Computed values

LaNi2Al3 in No. 191, neutral aluminum vacancy, supercell size: 36 atoms / hybrid DFT (HSE06) / DOS within ~0.4 eV of EF 0.488 states/eV per atom
GdCuO2, (11-20) thin film, approximately 7 Å thick, indexed in the ordered unit cell, with Ga on the outermost Gd sites / HISS / ionization energy 6.58 eV